AlN (aluminum nitride), neutral nitrogen-site vacancy, biaxially strained by +2.4% in the (0001) plane, cell of 48 atoms by GGA-PBEsol => mean outward NN displacement Δr around the defect -0.016 Å, max. displacement of host atoms 0.120 Å
MoN (molybdenum nitride) (space group No. 194), neutral molybdenum-site vacancy (site 1 of 2), biaxially strained by -1% in the (0001) plane, cell of 32 atoms by GGA-PBE => mean outward NN displacement Δr around the defect 0.025 Å, max. displacement of host atoms 0.179 Å
Ti2InC MAX phase, neutral titanium-site vacancy, 32 atoms/cell by GGA-PBEsol => mean outward NN displacement Δr around the defect 0.090 Å, max. displacement of host atoms 0.090 Å
C15 HfW2 (space group Fd-3m), neutral W vacancy, 24-atom cell by GGA-PBEsol => mean outward NN displacement Δr around the defect -0.093 Å, max. displacement of host atoms 0.096 Å
InGaAlN3 (indium gallium aluminum nitride) (space group No. 156), neutral aluminum-site vacancy (site 2 of 2), 36 atoms/cell by GGA-PBE => mean outward NN displacement Δr around the defect 0.423 Å, max. displacement of host atoms 0.478 Å
cubic Li2S, neutral sulfur-site vacancy, 48 atoms/cell by r²SCAN => mean outward NN displacement Δr around the defect 0.006 Å, max. displacement of host atoms 0.006 Å
BaHfS3 (barium hafnium sulfide) (space group No. 140), neutral hafnium-site vacancy, 30 atoms/cell by r²SCAN => mean outward NN displacement Δr around the defect -0.082 Å, max. displacement of host atoms 0.469 Å
AgCu7O4 (silver copper oxide) (space group No. 12), neutral copper-site vacancy (site 4 of 4), 36 atoms/cell by GGA-PBEsol => mean outward NN displacement Δr around the defect -0.113 Å, max. displacement of host atoms 0.146 Å
GaAlO3 (gallium aluminum oxide) (space group No. 148), neutral aluminum-site vacancy, 40 atoms/cell by GGA-PBEsol => mean outward NN displacement Δr around the defect 0.189 Å, max. displacement of host atoms 0.287 Å
Sc2InN3 (space group P-3m1), neutral Sc vacancy, 24-atom cell by GGA-PBE => mean outward NN displacement Δr around the defect 0.134 Å, max. displacement of host atoms 0.136 Å
Sc2InAl3N6 (space group Amm2), neutral N vacancy (site 2 of 6), 24-atom cell by GGA-PBE => mean outward NN displacement Δr around the defect 0.004 Å, max. displacement of host atoms 0.549 Å
TiSiC2 (space group No. 186), neutral antisite carbon on the silicon sublattice, 32 atoms/cell by GGA-PBEsol => mean outward NN displacement Δr around the defect -0.206 Å, max. displacement of host atoms 0.297 Å